Crystal & Space group & System & Functional & Result \\
\hline
NbMoS$_{2}$Se$_{2}$ & P$\bar{6}$m2 & neutral Mo antisite on the Nb site, 24-atom supercell & PBE+D3(BJ) & average outward displacement of the defect's nearest neighbors -0.036 Å; maximum host-atom displacement 0.038 Å \\
(1 0 0)-oriented CsSrBr$_{3}$ surface & Pnma & slab thickness = 8.4 Å & HSE06@PBE & calculated band-gap energy 5.3 eV \\
Y$_{2}$ScAlO$_{6}$ & R3 & - & DFT-PBEsol & unit-cell parameter a 5.411 Å; c 13.51 Å; calculated density 5.028 g/cc; average distance from each atom to its closest neighbor 1.994 Å; average distance d$_{avg}$ from Y to the 6 nearest atoms 2.312 Å \\
Ta$_{3}$VW$_{2}$N$_{6}$ & Pmm2 & substitutional O impurity at the N site (next to 4 Ta and 2 W), doped with 16.7% oxygen & DFT-r2SCAN & electronic DOS in a window of about ±0.4 eV centered on the Fermi energy 0.463 states/eV per atom \\